We ran MACE-MPA-0 (machine-learned potential) on HfNiSi3 in P2/m and found that its atomic volume is 15.1 A^3/atom.
When Sc3GaAl3N7 in R3m (+1% uniaxial strain along [1-100]) is calculated with HSE06, the computed E_gap is 2.18 eV.